Calculated properties

With r²SCAN+rVV10//rev-vdW-DF2, we obtain for the conversion of adsorbed SiCH3 and H into adsorbed CH4 and Si on Si-terminated HfSi(210) (axes b < c < a) (remark: not checked against measurements) a ΔE_r (each adsorbed species calculated separately) of -0.40 eV.
With r²SCAN ΔSCF on r²SCAN+rVV10 geometries, we obtain for a surface Zn atom (bonded to 3 O, and to O of the adsorbate; 0.1 Å above the adsorbate-free surface's top heavy atom) beside the adsorbed product of the step MeOH → OMe* + H* (MeOH dissociates at a bond to H) on clean (10-10) surface of wurtzite ZnO (coverage = 0.75/nm2) (remark: its calibration, in a metal, may not carry over; the product may have lower forms) an E_B(Zn 2p3/2) (adsorbate-free surface E_vac = 0, calibrated to one experimental line) of 1026.19 eV.
With ωB97X-D3(BJ), we obtain for the reaction of MoH3Cl with H2 to form MoH4 and HCl in the gas phase a ΔS of reaction at 1 bar and 298 K of 7.5 J/(mol K) and a ZPE contribution to the enthalpy of reaction of 3.6 kJ/mol.
Calculations on N on O's site (1.4 Å outside the electrode's outer plane; nearest its centre are N at 0.0 Å, Mo at 2.1 Å and Mo at 2.1 Å) in a stack of Mo(110)/monoclinic HfO2(010)/Mo(110) stack with PBEsol on r²SCAN geometries (remark: atoms' shifts narrowly missed their lab check; one small model of the interface) yield an initial-state O 1s BE shift due to the defect for the atom with the higher of 2 distinct values 2.7 Å from its center of 0.13 eV, an initial-state O 1s XPS shift produced by the defect at a single atomic site 2.9 Å from its center of 0.11 eV, an initial-state O 1s XPS shift produced by the defect at a single atomic site 3.0 Å from its center of -0.06 eV, an initial-state O 1s XPS shift produced by the defect at a single atomic site 3.5 Å from its center of -0.05 eV, an average initial-state Mo 3d BE shift due to the defect for 2 atoms 3.6 Å from its center of -0.02 eV and an initial-state Mo 3d XPS shift produced by the defect at a single atomic site 3.7 Å from its center of -0.01 eV.
Calculations on an ordered monolayer of the phosphonic acid C11H25O4P (R-PO(OH)2 → RPO3H* + H*, R = 11-hydroxyundecyl, H* on a surface anion) on clean GaN(10-10) surface with r²SCAN+rVV10 on rev-vdW-DF2 geometries (remark: this kind of calculation missed its lab check; at one density or more, protons moved, so the layer isn't quite the equation's product) yield a packing density with the lowest energy per molecule among 2.43, 3.04 and 4.06 of 3.04 molecules/nm².
Calculations on an antimony-for-cobalt substitution in CoSi2 (Fm-3m) (Δμ_i ≤ 0 and vacancy E_f ≥ 0 as the only bounds on the rich limits, no limits from other compounds) with DFT-r2SCAN (remark: not checked against measurements) yield a Sb impurity formation energy in the Co-rich limit, referenced to bulk Sb of 3.92 eV and a Sb impurity formation energy in the Si-rich limit, referenced to bulk Sb of 2.69 eV.
Calculations on a scandium-for-hafnium substitution in hafnon (HfSiO4) (charge 0, spin 1/2, about C1 symmetry, nucleus: Sc with 8 O at 2.08 to 2.71 Å, part of the defect, 2.71 Å from the atom with the most spin) with r²SCAN on HSE06 geometries (remark: a lower, rearranged state exists) yield an atomic spin population (Voronoi partitioning) of -0.002 electrons.
With PBEsol ΔSCF on r²SCAN+rVV10 geometries, we obtain for an N atom (in C6H6N; bonded to H and C, and to 2 La of the surface) of the adsorbed product of the step OH* + aniline → NHPh* + H2O on hexagonal La2O3(0001) hydroxylated to 10.0 OH groups/nm² (coverage = 0.83/nm2) (remark: not checked against measurements; one of several forms of this termination; the surface is metastable, as it has a lower form; the product may have lower forms; a little less sure, as it converged slowly) a ΔE_B(N 1s) relative to N bound to 2 H and C in aniline vapor of -4.43 eV.